With DFT-LDA, we obtain for PbZn3Hg2S5Se in Cm a theoretical band gap of 0.66 eV.
Calculations on orthorhombic I4Br3F in Imm2, orthorhombic with HSE06+D3(BJ) yield a theoretical band gap of 2.24 eV.